r2SCAN predicts that Rb3CaCu2F9 (P-3m1) has an E_form of -2.79 eV atom⁻¹.

r2SCAN+rVV10 gives La4AuPS2 (No. 10) an E_form of -1.85 eV atom⁻¹.

r2SCAN+rVV10 predicts that K2IrBr4F2 (No. 12) has an E_form of -1.52 eV atom⁻¹.

r2SCAN predicts that ScCoSi2 (No. 63) has an E_form of -0.69 eV atom⁻¹.

r2SCAN predicts that Mn2Ni3Al (No. 164) has an E_form of -0.42 eV atom⁻¹.

r2SCAN+U predicts that Mn2(PO4)(P2O7) (P-1) has an E_form of -2.24 eV atom⁻¹.

r2SCAN gives Cs2NaPrF6 (No. 225) an E_form of -3.50 eV atom⁻¹.

r2SCAN gives Pd12Sn3Ge (P4/mmm) an E_form of -0.46 eV atom⁻¹.

r2SCAN predicts that GdMn4Al8 (I4/mmm) has an E_form of -0.36 eV atom⁻¹.

r2SCAN predicts that BaPtS3 (P63/mmc) has an E_form of -1.18 eV atom⁻¹.

r2SCAN predicts that LiPd2Au5 (I4/mmm) has an E_form of -0.23 eV atom⁻¹.

r2SCAN gives HfTiMoAu (No. 99) an E_form of -0.37 eV atom⁻¹.